{"compound": "CdCuO2", "space_group": "R3m", "system": "+0.5% uniaxial strain along [0001]", "method": "DFT (PBE)", "net moment [μB per atom]": 0.12}
{"compound": "CrN", "space_group": "I4/mmm, no. 139", "system": "+0.75% shear strain between [110] and [001]", "method": "DFT (PBEsol)", "net moment [μB per atom]": 0.00}
{"compound": "CaCrMoO6", "space_group": "P312, no. 149", "method": "LAK", "net moment [μB per atom]": 0.22}
{"compound": "FeAlNAs", "space_group": "P3m1, no. 156", "method": "DFT (PBE)", "remark": "not the ground state", "net moment [μB per atom]": 0.91}
{"compound": "Li2MnV3O8", "space_group": "R3m", "system": "at 4 GPa", "method": "PW91", "net moment [μB per atom]": 0.57}
{"compound": "Cu2HgSnO4", "space_group": "I-42m, no. 121", "method": "DFT (PBEsol)", "net moment [μB per atom]": 0.05}
{"compound": "VS2", "space_group": "Pa-3, no. 205", "system": "-2% biaxial strain in the (001) plane", "method": "DFT (PBEsol)", "net moment [μB per atom]": 0.47}
{"compound": "VSnS4", "space_group": "P2/m", "method": "DFT (PBE)", "remark": "not the ground state", "net moment [μB per atom]": 0.00}
{"compound": "VCr2AlO6", "space_group": "R3, no. 146", "system": "-2% biaxial strain in the (0001) plane", "method": "HSEsol", "remark": "not the ground state", "net moment [μB per atom]": 0.80}
{"compound": "RuCoPdNi", "space_group": "Pmmm, no. 47", "method": "PW91", "net moment [μB per atom]": 1.00}
{"compound": "GdIr2P2", "space_group": "P3221, no. 154", "method": "PBE+U", "net moment [μB per atom]": 1.45}
{"compound": "β-Co", "method": "LDA (VWN)", "net moment [μB per atom]": 1.60, "expt.": "saturation moment per atom 1.7 μB (close-packed cubic)"}
{"compound": "MoFeCuIn", "space_group": "P4mm, no. 99", "method": "DFT (PBEsol)", "net moment [μB per atom]": 0.53}
{"compound": "PdNi", "space_group": "R-3m", "system": "-1.5% uniaxial strain along [11-20]", "method": "revPBE", "net moment [μB per atom]": 0.51}
{"compound": "EuTe", "space_group": "Fm-3m", "method": "DFT-LDA", "net moment [μB per atom]": 3.48}
{"compound": "LaFeO3", "space_group": "R-3c, no. 167", "system": "at 4 GPa", "method": "WC", "net moment [μB per atom]": 0.54, "expt.": "LaFeO3 (orthorhombic perovskite, Pnma) at ambient pressure: saturation moment per atom 0.0088 μB (single crystal, in a saturating field, weak ferromagnetic moment of canted antiferromagnet, bulk)"}
{"compound": "Ni2WSb", "space_group": "Fm-3m", "method": "r2SCAN meta-GGA", "net moment [μB per atom]": 0.37}
{"compound": "Hf2VTiO8", "space_group": "C222", "method": "DFT (PBEsol)", "net moment [μB per atom]": 0.08}
{"compound": "MnCo", "space_group": "Pm-3m", "system": "-3% biaxial strain in the (111) plane", "method": "SCAN", "net moment [μB per atom]": 2.06}
{"compound": "siderite (FeCO3)", "space_group": "R-3c", "system": "-1.5% uniaxial strain along [1-100]", "method": "r2SCAN meta-GGA", "net moment [μB per atom]": 0.80}
{"compound": "NiPS3", "space_group": "C2/m, no. 12", "system": "-1% uniaxial strain along [100]", "method": "DFT-LDA", "net moment [μB per atom]": 0.00}
{"compound": "Fe2Co2N", "space_group": "P4/mmm, no. 123", "system": "-1.6% biaxial strain in the (001) plane", "method": "DFT-LDA", "net moment [μB per atom]": 1.40}
{"compound": "RhCo", "space_group": "P-6m2, no. 187", "system": "-2.4% biaxial strain in the (10-10) plane", "method": "DFT (PBEsol)", "net moment [μB per atom]": 1.09}
{"compound": "CrCo2BSb", "space_group": "Cmcm", "method": "DFT (PBE)", "net moment [μB per atom]": 0.63}